Computed values

| Formula | Space group | System | Theory | Remark | Total (electronic + ionic) dielectric constant | experiment |
|---|---|---|---|---|---|---|
| LiTiRhSn | F-43m | - | PBEsol | - | 33 | - |
| ScGaInYN4 | Pm | - | PBEsol | - | 13 | - |
| MgSnF6 | P312 | - | PBEsol | - | 5 | - |
| Na2InBO4 | I-4 | - | PBEsol | - | 10 | - |
| SiP2O7 | P6_3/m | +2% (0001) biaxial strain, out-of-plane dimension fixed | PBEsol | - | 6 | - |
| K2S3 | Cmc21 | +2.4% uniaxial strain along [100], other dimensions held | PBEsol | - | 8 | - |
| B1 NaF | - | biaxial ε∥ = +0.8%, (001) plane | PBEsol | - | 5 | unstrained NaF (NaCl structure, Fm-3m): static permittivity 5.1 (single crystal, 298 K) |
| NaLi2YP2 | P-3m1 | - | PBEsol | doubtful | 28 | - |
| GaAl2As3 | P3m1 | with the lattice vectors of GaAl2P3 | PBEsol | - | 11 | - |
| CaAl2S4 | I422 | -1.6% [100] uniaxial strain | PBEsol | - | 12 | - |
| KF2H | R-3m | - | PBEsol | - | 4 | - |
| Cs2PbF6 | Fm-3m | - | PBEsol | - | 8 | - |
| Cs2PdH6 | Fm-3m | - | PBEsol | - | 6 | - |
| MgLi2SiS4 | I-42m | - | PBEsol | - | 7 | - |
| Li6UO6 | R-3m | +1% [1-100] uniaxial strain | PBEsol | - | 7 | - |
| KAuSe2O8 | P-1 | - | PBEsol | - | 5 | - |
| chalcopyrite BeGeN2 | - | - | PBEsol | - | 9 | - |
| double perovskite Ba2UZnO6 | - | biaxial ε∥ = +4.5%, (001) plane | PBEsol | doubtful: two programs disagree under PBEsol | 85 | - |
| Ga2PAs | Cm | - | r2SCAN | - | 12 | - |
| UBi2O6 | P-3m1 | biaxial ε∥ = +2%, (0001) plane | PBEsol | - | 44 | - |
| SrLiSb | P6_3/mmc | - | PBEsol | doubtful | 27 | - |
| InAlS3 | R3c | +2% (0001) biaxial strain, out-of-plane dimension fixed | PBEsol | - | 20 | - |
| La2Se2HF | P-6m2 | - | PBEsol | - | 16 | - |
| CaSnSb2O8 | C2/m | - | PBEsol | doubtful: it relaxed to a cell whose proportions differ from the given one's by over 8% | 13 | - |